Computed values

When NbWAu₂ in Pmmm, No. 47 is calculated with AM05, the D(E) averaged from about 0.2 eV below to about 0.2 eV above E_F is 0.863 states/eV per atom and the average v_F is 4.484 10⁵ m/s.
We ran r2SCAN on HfWSi2C4 in P3m1 and found that its volume is 12.3 Å³/atom.
When GaAl₂BP₄ in P3m1, No. 156 is calculated with r2SCAN-L, the E_f is -0.41 eV/atom.
We ran LDA on Zr₃PdPtNiAl₃ in P6̄, No. 174 and found that its D(E) averaged from about 0.2 eV below to about 0.2 eV above E_F is 0.403 states/eV per atom.
When Cd2HgSTe2 in Imm2 is calculated with Stillinger-Weber (force field), the G_H is 21.04 GPa, the E_Hill is 55.09 GPa, the VRH Poisson's ratio is 0.309, the polycrystalline longitudinal sound velocity is 3.442 km s⁻¹, the v_t (polycrystal) is 1.810 km s⁻¹ and the Debye temperature from elastic wave velocities is 192.4 K.
When In₅GaAl₂O₁₂ in P1, No. 1 ((100)-plane biaxial strain: +3%) is calculated with HSE06, the calculated lowest direct bandgap is 3.388 eV.
We ran PET-OMAD-S+D3(BJ) (machine-learned potential) on CTe2 in Ibam (remark: doubtful: it relaxed to a cell whose proportions differ from the given one's by over 8%) and found that its volume is 25.7 Å³/atom.
We ran PBEsol on Ba₄MnZn₃Ge₄ in I4̄2m, No. 121 (remark: without LO-TO splitting) and found that its highest-frequency Γ mode without LO–TO splitting is 196 cm⁻¹.
When Nb₂CSb MAX phase is calculated with PBEsol, the min. optical phonon freq. at Γ (imag. as negative) is 85.25 cm⁻¹.
When Y2Cu2Sn2Se5S in P1 is calculated with r2SCAN, the G_H is 19.50 GPa, the E_Hill is 49.93 GPa, the ω_max(Γ) of the simulation cell is 258.9 cm⁻¹, the VRH Poisson's ratio is 0.281, the polycrystalline longitudinal sound velocity is 3.402 km s⁻¹ and the v_t (polycrystal) is 1.879 km s⁻¹.
We ran PBEsol on SbTe₂Se₃ in Pm, No. 6 and found that its calculated band gap is 0.00 eV.
We ran r2SCAN on Zn₂CdAl₂Se₆ in P1, No. 1 and found that its electron effective mass m* is 0.17 m_0.
When B11 TiAu in P4/nmm is calculated with PBEsol, the a-axis length is 3.305 Å, the lattice parameter c is 6.014 Å, the crystallographic density D_x is 12.38 g/cm^3 and the mean NN distance is 2.702 Å. Experiment gives it a = 3.33 Å (TiCu type (B11), room-temperature phase).
When MgHg3S3Te in Pmn21 is calculated with PET-OMat-S+D3(BJ) (machine-learned potential), the min. optical phonon freq. at Γ (imag. as negative) is 11.44 cm⁻¹.
We ran PBEsol on MgLa₂SiO₆ in I4/m, No. 87 and found that its m_h* (harmonic average over directions) is 1.433 m_0.
We ran HSE06 on RuSn2 in I4/mcm (-2% biaxial strain in the (110) plane) (remark: without LO-TO splitting) and found that its highest-frequency Γ mode without LO–TO splitting is 258 cm⁻¹.